DFT results

Crystal	Case	Functional	Remark	Quadrupole coupling C_Q of ⁶⁷Zn [MHz]
amorphous indium-zinc oxide (1:3 In:Zn)	Zn atom (bonded to 4 O; 2.41 Å from the defect) at an O vacancy (charge +2; the missing O was bonded to 2 In and 2 Zn; nearest metals Zn at 2.3 Å, Zn at 2.4 Å, In at 2.5 Å, In at 2.6 Å and Zn at 2.9 Å)	LAK on r2SCAN geometries	such values missed their lab check; a learned potential made the glass	37.4